Computed values

With HSE06 hybrid DFT, we obtain for YGaAlAs3 in C2221 a V/N of 26.4 A^3/atom. With PBEsol+D3(BJ), we obtain for BaMg6Al2 in P4/mmm a ΔE_f of -0.06 eV per atom.